DFT results

Q: What does ωB97X-D3(BJ) give for gaseous POCl2⁺ (singlet, cation of: dichlorooxophosphorus)?
A: The ω_1 (harmonic, 6 modes in ascending order) is 235 cm^-1, the ω_2 (harmonic, 6 modes in ascending order) is 323 cm^-1, the ω_3 (harmonic, 6 modes in ascending order) is 329 cm^-1, the ω_4 (harmonic, 6 modes in ascending order) is 576 cm^-1, the ω_5 (harmonic, 6 modes in ascending order) is 752 cm^-1 and the ω_6 (harmonic, 6 modes in ascending order) is 1434 cm^-1.

Q: What does collision-limit rate theory on PW6B95-D3(BJ)//ωB97X-D3(BJ) give for the gas-phase proton-transfer reaction RhCl(CO)2 + CH3OH → Rh(CH3O)(CO)2 + HCl (remark: the same calculation in ωB97M-V missed its lab check on rates; no saddle was found, and the real rate may be far lower)?
A: The common logarithm of an upper bound on the second-order rate coefficient in cm³ molecule⁻¹ s⁻¹ at 100 °C in the infinite-pressure limit is -21.0, the common logarithm of an upper bound on the second-order rate coefficient in cm³ molecule⁻¹ s⁻¹ at 200 °C in the infinite-pressure limit is -18.7, the common logarithm of an upper bound on the second-order rate coefficient in cm³ molecule⁻¹ s⁻¹ at 300 °C in the infinite-pressure limit is -17.1 and the common logarithm of an upper bound on the second-order rate coefficient in cm³ molecule⁻¹ s⁻¹ at 400 °C in the infinite-pressure limit is -16.0.

Q: What does HSE06 give for the B(i) defect in cubic ordered InAs0.25P0.75 (space group P-43m, No. 215) (chemically ordered alloy, elemental reservoirs (Δμ_i = 0 for all species)) (remark: a lower state may be missing; not checked against measurements)?
A: The formation energy ΔE_f with the Fermi level at the center of the bandgap is 3.25 eV, the favored charge state for the Fermi level at the gap center is 1 e, the defect formation energy at the valence band maximum (q = +3) is 2.17 eV and the defect formation energy at the valence band maximum (q = +1) is 2.68 eV.

Q: What does r2SCAN+rVV10 give for the reaction Ru(EtCp)2 → Ru(EtCp)* + EtCp* (Ru(EtCp)2 = bis(ethylcyclopentadienyl)ruthenium) on bare TiN(100) surface (supercell area of 1.16 nm²) (remark: not checked against measurements)?
A: The energy change of reaction from isolated reactants to adsorbed products is -1.98 eV.